| formula | symmetry | system | functional | result |
|---|---|---|---|---|
| HfTi3Si4 | Pmc2_1 | - | mBEEF | density of states within about 0.4 eV of the Fermi level 0.355 states/eV per atom |
| Ta5WMo4 | P4/mmm | (110) surface, 4.5 Å film | GGA-PBEsol | surface energy 3.06 J/m² |
| Tl2MnBrCl5 | I4mm | - | GGA-PBEsol | mean electron effective mass 0.66 electron masses |
| TaMo3Ge4Si4 | Pm | - | optPBE-vdW | density of states within about 0.4 eV of the Fermi level 0.224 states/eV per atom |